formula; symmetry; theory; result
Na11Zr24N36; P-31m; r²SCAN; calculated energy gap 0.00 eV
CsHf2Te3Se; R-3m; r²SCAN+rVV10; volume 36.7 Å3/atom